DFT results

Within r²SCAN on HSE06 geometries, a technetium dopant on an aluminum site in AlN (charge +2, spin 1, about C3v symmetry, nucleus: N with 4 Al at 1.88 to 1.96 Å, 2.92 Å from the atom with the most spin) is found to have a ¹⁴N nuclear quadrupole coupling constant of 0.56 MHz and a spin-up minus spin-down electron count in the atom's Voronoi cell of -0.005 electrons. Au on Ga's site in wurtzite GaN (P63mc) (charge +1, spin 3/2, about C3v symmetry, nucleus: N with 4 Ga at 1.94 to 1.95 Å, 4.92 Å from the atom with the most spin, mean of 3 alike) was studied in r²SCAN on HSE06 geometries, where its ¹⁴N nuclear quadrupole coupling constant equals 0.17 MHz and its spin-up minus spin-down electron count in the atom's Voronoi cell equals 0.028 electrons. C on N's site next to Mg on B's site in h-BN (P63/mmc) (at the measured lattice, charge +1, spin 1/2, about Cs symmetry, nucleus: N with 3 B at 1.44 to 1.45 Å, 2.45 Å from the atom with the most spin, mean of 2 alike, the higher in isotropic coupling's size of 2 such) was studied in r²SCAN on HSE06 geometries, where its ¹⁴N nuclear quadrupole coupling constant equals 0.23 MHz and its spin-up minus spin-down electron count in the atom's Voronoi cell equals 0.036 electrons.